Computed values

compound, symmetry, system, theory, work function [eV]
MnCu7, "Fm-3m, #225", "(100) slab, MnCu3-terminated, with 4 Cu beneath", r2SCAN, 4.20
Yb2O2Se (ytterbium oxyselenide), "P-3m1, #164", "(10-10) slab, terminated by half a plane of Se, with YbO beneath", r2SCAN, 5.66
Ca8Al3, "P-1, #2", "(1-10) slab, Ca-terminated, with Ca and Ca2Al2 beneath", r2SCAN, 2.81
Co7Ni3, "Amm2, #38", "(100) slab, Co3Ni2-terminated, with Co4Ni beneath", r2SCAN, 4.57
Cs9Tl4O3, "I23, #197", "(110) slab, terminated by Cs (out of CsO), with Tl, Cs, TlO and Cs2Tl4 beneath", r2SCAN, 1.90
BiCu2O4, "I4_1/a, #88", "(211) slab, O-terminated, with BiO beneath", r2SCAN, 5.35
MnSn, "P6/mmm, #191", "(10-10) slab, Sn-terminated, with 2 Mn beneath", r2SCAN, 4.08
Mg2Pt, "I4/mcm, #140", "(100) slab, Mg-terminated, with Mg beneath", r2SCAN, 3.45
Zr6O11, Pmm2, "(100) surface, ending in Zr3O6 over Zr3O5", r2SCAN, 2.49
Sc2TiRh5B2, "P4/mbm, #127", "(311) slab, terminated by half a plane of Rh, with ScRhB beneath", r2SCAN, 4.16
Heusler YAu2In, Fm-3m, "(100) surface, ending in YIn over 2 Au", r2SCAN, 3.49
Sc6IrTe2, "P-62m, #189", "(0001) slab, Sc3Te2-terminated, with Sc3Ir beneath", r2SCAN, 3.29